Computed values

rhombohedral BaZnBO$_3$ in No. 166 was studied in HSE06+D3, where its calculated E$_g$ equals 3.6 eV.